Simulation summary

amorphous InGaO_x (In/Ga = 1/2), Ga atom (bonded to 4 O; 3.54 Å from the defect) at an O vacancy holding one H (charge +1; as H on metal; the missing O was bonded to 3 Ga; nearest metals Ga at 1.6 Å, Ga at 2.8 Å, Ga at 2.9 Å, In at 3.1 Å and Ga at 3.5 Å) by LAK on r²SCAN geometries (remark: such values missed their lab check; a learned potential made the glass; the sign means little, as η is near 1) -> nuclear quadrupole coupling constant C_Q of ⁷¹Ga -16.7 MHz
amorphous 3:2:1 indium-gallium-zinc oxide, Ga atom (bonded to 5 O at 1.83 to 2.22 Å) (the higher in coupling of 2 such), defect-free, quenched sample 4 by r²SCAN with semicore states (remark: such values missed their lab check; a learned potential made the glass) -> nuclear quadrupole coupling constant C_Q of ⁷¹Ga 26.2 MHz
InGaZnO4 (amorphous, low density, 5.24 g/cm³), Ga atom (bonded to 4 O; 3.21 Å from the defect) at an O vacancy (charge +2; the missing O was bonded to 1 In and 2 Ga; nearest metals Ga at 2.0 Å, In at 2.6 Å, Zn at 2.8 Å, Ga at 2.8 Å and Ga at 3.2 Å) by r²SCAN (remark: such values missed their lab check; a learned potential made the glass; includes a lasting rearrangement of the glass) -> nuclear quadrupole coupling constant C_Q of ⁷¹Ga 8.1 MHz, quadrupolar asymmetry 0.67
amorphous GaZnO_x (Ga/Zn = 1/2), Ga atom (neighbours O at 1.75, 1.78 and 1.80 Å; nearest metal Zn at 3.12 Å; 2.46 Å from the defect) at an O vacancy (charge +2; the missing O was bonded to 1 Ga and 2 Zn; nearest metals Zn at 2.1 Å, Zn at 2.1 Å, Ga at 2.5 Å, Zn at 2.9 Å and Zn at 3.3 Å) by LAK on r²SCAN geometries (remark: such values missed their lab check; a learned potential made the glass; includes a lasting rearrangement of the glass) -> nuclear quadrupole coupling constant C_Q of ⁷¹Ga 64.6 MHz, quadrupolar asymmetry 0.25
amorphous In-Ga oxide (In:Ga = 2:1), Ga atom (bonded to 5 O; 3.38 Å from the defect) at interstitial H (charge -1; as a hydroxyl; nearest metals In at 2.1 Å, In at 2.4 Å, In at 2.4 Å, In at 2.7 Å and In at 2.8 Å) by r²SCAN (remark: such values missed their lab check; a learned potential made the glass; the structure isn't a minimum in HSE06; it may ionize in a larger cell; metals trap two of the electrons, and in HSE06 such forms are almost never as stable as charge +1) -> nuclear quadrupole coupling constant C_Q of ⁷¹Ga -17.8 MHz, quadrupolar asymmetry 0.59
amorphous Ga2O3, Ga atom (bonded to 4 O and 1 H; to 4 O without the defect; 1.83 Å from the defect) at interstitial H (charge -1; as H on metal; nearest metals Ga at 1.6 Å, Ga at 1.8 Å, Ga at 3.3 Å, Ga at 3.3 Å and Ga at 3.4 Å) by HSE06 on r²SCAN geometries (remark: such values missed their lab check; a learned potential made the glass; usually not the lowest form at this charge) -> nuclear quadrupole coupling constant C_Q of ⁷¹Ga -19.1 MHz
amorphous 1:3:6 indium-gallium-zinc oxide, Ga atom (bonded to 4 O at 1.82 to 1.92 Å), defect-free, quenched sample 7 by LAK on r²SCAN geometries (remark: such values missed their lab check; a learned potential made the glass) -> nuclear quadrupole coupling constant C_Q of ⁷¹Ga 16.6 MHz
amorphous InGaO_x (In/Ga = 1/5), Ga atom (bonded to 5 O at 1.88 to 1.95 Å), defect-free, quenched sample 8 by LAK on r²SCAN geometries (remark: such values missed their lab check; a learned potential made the glass) -> nuclear quadrupole coupling constant C_Q of ⁷¹Ga 18.2 MHz
amorphous GaZnO_x (Ga/Zn = 1/1), Ga atom (bonded to 4 O; 3.46 Å from the defect) at an O vacancy (charge 0; the missing O was bonded to 2 Ga and 1 Zn; nearest metals Ga at 1.6 Å, Zn at 1.7 Å, Ga at 2.8 Å, Zn at 3.0 Å and Ga at 3.2 Å) by LAK on r²SCAN geometries (remark: such values missed their lab check; a learned potential made the glass) -> nuclear quadrupole coupling constant C_Q of ⁷¹Ga 16.9 MHz
amorphous 1:1:2 indium-gallium-zinc oxide, Ga atom (bonded to 4 O; 3.65 Å from the defect) at an O vacancy holding one H (charge -1; as H on metal; the missing O was bonded to 1 In, 1 Ga and 2 Zn; nearest metals In at 1.6 Å, Ga at 1.6 Å, Zn at 2.5 Å, Ga at 2.9 Å and Zn at 2.9 Å) by r²SCAN (remark: such values missed their lab check; a learned potential made the glass; metals trap two of the electrons, and in HSE06 such forms are almost never as stable as charge +1) -> nuclear quadrupole coupling constant C_Q of ⁷¹Ga -16.1 MHz, quadrupolar asymmetry 0.19
amorphous 1:4:1 indium-gallium-zinc oxide, Ga atom (bonded to 4 O; 3.60 Å from the defect) at an O vacancy holding one H (charge -1; as H on metal; the missing O was bonded to 2 Ga and 1 Zn; nearest metals Ga at 1.3 Å, Ga at 1.7 Å, Zn at 2.1 Å, Ga at 3.0 Å and Ga at 3.5 Å) by HSE06 on r²SCAN geometries (remark: such values missed their lab check; a learned potential made the glass; metals trap two of the electrons, and in HSE06 such forms are almost never as stable as charge +1) -> nuclear quadrupole coupling constant C_Q of ⁷¹Ga 20.8 MHz
amorphous In-Ga-Zn oxide (In:Ga:Zn = 2:1:1), Ga atom (bonded to 5 O; 3.87 Å from the defect) at interstitial H (charge -1; as a hydroxyl; nearest metals Zn at 2.4 Å, Zn at 2.4 Å, Ga at 2.8 Å, In at 2.9 Å and Ga at 3.0 Å) by HSE06 on r²SCAN geometries (remark: such values missed their lab check; a learned potential made the glass; it may ionize in a larger cell; metals trap two of the electrons, and in HSE06 such forms are almost never as stable as charge +1) -> nuclear quadrupole coupling constant C_Q of ⁷¹Ga 22.8 MHz
amorphous 2:3:1 indium-gallium-zinc oxide, Ga atom (bonded to 4 O; to 5 O without the defect; 3.54 Å from the defect) at interstitial H (charge -1; as H on metal; nearest metals Ga at 1.5 Å, Ga at 2.4 Å, Ga at 2.8 Å, Ga at 3.1 Å and Ga at 3.3 Å) by HSE06 on r²SCAN geometries (remark: such values missed their lab check; a learned potential made the glass; usually not the lowest form at this charge; includes a lasting rearrangement of the glass) -> nuclear quadrupole coupling constant C_Q of ⁷¹Ga 12.3 MHz
amorphous GaZnO_x (Ga/Zn = 2/1), Ga atom (bonded to 4 O and 1 H; to 5 O without the defect; 1.75 Å from the defect) at an O vacancy holding two H (charge +2; as one H on metal and a hydroxyl; the missing O was bonded to 2 Ga and 1 Zn; nearest metals Ga at 1.8 Å, Ga at 1.9 Å, Zn at 3.2 Å, Ga at 3.4 Å and Ga at 3.5 Å) by HSE06 on r²SCAN geometries (remark: such values missed their lab check; a learned potential made the glass) -> nuclear quadrupole coupling constant C_Q of ⁷¹Ga 18.0 MHz
amorphous GaZnO_x (Ga/Zn = 5/1), Ga atom (bonded to 4 O; 3.16 Å from the defect) at an O vacancy (charge 0; the missing O was bonded to 3 Ga; nearest metals Ga at 1.5 Å, Ga at 1.5 Å, Ga at 2.0 Å, Ga at 3.2 Å and Zn at 3.3 Å) by LAK on r²SCAN geometries (remark: such values missed their lab check; a learned potential made the glass) -> nuclear quadrupole coupling constant C_Q of ⁷¹Ga 16.8 MHz
amorphous 1:1:4 indium-gallium-zinc oxide, Ga atom (bonded to 4 O at 1.83 to 1.87 Å), defect-free, quenched sample 5 by LAK on r²SCAN geometries (remark: such values missed their lab check; a learned potential made the glass) -> nuclear quadrupole coupling constant C_Q of ⁷¹Ga 7.9 MHz
amorphous GaZnO_x (Ga/Zn = 1/5), Ga atom (bonded to 5 O; 3.97 Å from the defect) at interstitial H (charge +1; as a hydroxyl; nearest metals Zn at 2.4 Å, Ga at 2.5 Å, Zn at 2.6 Å, Zn at 2.6 Å and Zn at 2.8 Å) by r²SCAN (remark: such values missed their lab check; a learned potential made the glass; includes a lasting rearrangement of the glass; the sign means little, as η is near 1) -> nuclear quadrupole coupling constant C_Q of ⁷¹Ga 7.8 MHz, quadrupolar asymmetry 0.99
amorphous In-Ga oxide (In:Ga = 3:1), Ga atom (bonded to 4 O at 1.81 to 1.93 Å), defect-free, quenched sample 5 by LAK on r²SCAN geometries (remark: such values missed their lab check; a learned potential made the glass; the sign means little, as η is near 1) -> nuclear quadrupole coupling constant C_Q of ⁷¹Ga 17.6 MHz
amorphous In-Ga oxide (In:Ga = 1:1), Ga atom (bonded to 4 O; 3.72 Å from the defect) at an O vacancy holding one H (charge +1; as H on metal; the missing O was bonded to 1 In and 2 Ga; nearest metals Ga at 1.9 Å, Ga at 1.9 Å, In at 2.4 Å, In at 3.4 Å and Ga at 3.5 Å) by LAK on r²SCAN geometries (remark: such values missed their lab check; a learned potential made the glass) -> nuclear quadrupole coupling constant C_Q of ⁷¹Ga 6.7 MHz
amorphous 1:2:1 indium-gallium-zinc oxide, Ga atom (bonded to 4 O at 1.82 to 1.86 Å), defect-free, quenched sample 8 by r²SCAN with semicore states (remark: such values missed their lab check; a learned potential made the glass) -> nuclear quadrupole coupling constant C_Q of ⁷¹Ga 10.3 MHz